Computed values

1. Ge(100)-(2×1), with one H on each dimer atom, etch step (*Ge)GeF3 + HF(g) → *GeH + GeF4(g) (HF breaking the last Ge-Ge back bond; once the site has reacted with 2 HF), 1.28 nm² cell: rev-vdW-DF2//r²SCAN+rVV10 (remark: not checked against measurements) adsorption energy before reaction (negative if bound) -0.39 eV
2. adsorbate-free Si-terminated Ge(001) surface with 2×1 periodicity, reaction AsH3(g) → AsH2* + H* (dissociative adsorption) at the two atoms of one dimer (bare Si and bare Si), 2.56 nm² surface cell: RPBE//r²SCAN+rVV10 (remark: not checked against measurements) adsorption energy before reaction (negative if bound) -0.39 eV, reaction energy (from the separated reactants to the product) -1.85 eV
3. hydroxylated α-quartz SiO2(0001) with 9.7 geminal silanols per nm², etch step (*O)2Si(OH)2 + HCl(g) → (*O)2SiCl(OH) + H2O(g) (HCl replacing OH), 1.44 nm² surface cell: ωB97M-V//r²SCAN+rVV10 (remark: not checked against measurements) adsorption energy before reaction (negative if bound) -0.19 eV, reaction energy (from the separated reactants to the separated products) 0.48 eV, reaction energy (from the separated reactants to the adsorbed products, before desorption) 0.04 eV, desorption energy of the gaseous product 0.44 eV
4. Si(100)-(2×1):H with one H on each dimer atom, etch step (*Si)2(*SiH)SiH + Br2(g) → (*Si)(*SiH)SiHBr + *SiBr (Br2 breaking the Si-Si back bond), 1.18 nm² surface cell: r²SCAN+rVV10 (remark: not checked against measurements) adsorption energy before reaction (negative if bound) -0.36 eV, reaction energy (from the separated reactants to the product) -1.18 eV, reaction energy (from the separated reactants to the product, at the best site found) -1.31 eV
5. monoclinic HfO2(-111) with hydroxyl coverages of 2.3 OH/nm² (terminal) and 2.3 OH/nm² (bridging), reaction O-H* + Hf(OtBu)4 → O-Hf(OtBu)3* + tBuOH (first ligand exchange), 1.31 nm² surface cell: rev-vdW-DF2//r²SCAN+rVV10 (remark: not checked against measurements) adsorption energy before reaction (negative if bound) -2.52 eV, reaction energy (from the separated reactants to the separated products) -1.44 eV, reaction energy (from the separated reactants to the separated products, at the best site found) -1.85 eV, reaction energy (from the separated reactants to the adsorbed products, before desorption) -1.95 eV, desorption energy of the gaseous product 0.51 eV
6. β-ZrF4(100), ligand transfer F* + SiCl4 → Cl* + SiFCl3, which hands Cl to a top Zr atom (originally bonded to 6 F), 1.54 nm² cell: ωB97M-V//r²SCAN+rVV10 (remark: not checked against measurements) adsorption energy before reaction (negative if bound) -0.57 eV, reaction energy (from the separated reactants to the adsorbed products, before desorption) -0.71 eV, reaction energy (from the separated reactants to the separated products, in the surface's lowest form found) -0.25 eV
7. clean Si(001)-(2×1) with one Sb substituted at the closest like top-layer site that is not bonded to the reaction site, reaction Si2H6(g) → Si2H5* + H* (dissociative adsorption) at the two atoms of one dimer (bare Si and bare Si), 2.36 nm² surface cell: RPBE//r²SCAN+rVV10 (remark: not checked against measurements) adsorption energy before reaction (negative if bound) 0.10 eV, reaction energy (from the separated reactants to the product) -1.67 eV
8. clean Si(001)-(2×1) with one C substituted at the closest like top-layer site that is not bonded to the reaction site, reaction Si2H6(g) → Si2H5* + H* (dissociative adsorption) at the two atoms of one dimer (bare Si and bare Si), 2.36 nm² surface cell: HSE06-D3(BJ)//r²SCAN+rVV10 (remark: not checked against measurements) adsorption energy before reaction (negative if bound) -0.79 eV, reaction energy (from the separated reactants to the product) -2.63 eV
9. β-Si3N4(0001) (NH2: 6.0 nm⁻², NH: 6.0 nm⁻²), etch step (*N)2(*NH)GeF + H2O(g) → (*N)2GeF(OH)···*NH2 (H2O adding across the Ge-N back bond (to *NH); Ge in place of the reacting Si atom), 1.50 nm² surface cell: HSE06-D3(BJ)//r²SCAN+rVV10 (remark: not checked against measurements) adsorption energy before reaction (negative if bound) -0.45 eV, reaction energy (from the separated reactants to the product) 0.30 eV